cubic Al₈Pt₅Ru₃ (Pm3̄m) by DFT (LDA) -> energy of mixing from RuAl and PtAl in the Pm-3m structure -73.76 meV/atom